DFT results

orthorhombic Ta24W7Mn (space group Fmmm) was studied in r2SCAN, where its volumetric mass density equals 17.07 g/cm³, its energy relative to the most stable decomposition products equals 16 meV per atom, its atomization energy per atom equals 7.86 eV/atom and its DOS at the Fermi level equals 0.85 per eV per atom.
Within r2SCAN+rVV10, hexagonal Ti5CuSn3 (space group P63/mcm) is found to have a volumetric mass density of 6.89 g/cm³, an energy relative to the most stable decomposition products of -16 meV per atom, an atomization energy per atom of 4.76 eV/atom and a DOS at the Fermi level of 0.64 per eV per atom.
Within r2SCAN, BiMoO4 (space group P-1) (no spin) is found to have a volumetric mass density of 7.70 g/cm³, an atomization energy per atom of 4.95 eV/atom and a DOS at the Fermi level of 0.188 per eV per atom.
monoclinic CePt2In2 (space group P21/m) was studied in r2SCAN+rVV10, where its volumetric mass density equals 12.14 g/cm³, its energy relative to the most stable decomposition products equals -15 meV per atom, its atomization energy per atom equals 5.27 eV/atom and its DOS at the Fermi level equals 0.71 per eV per atom.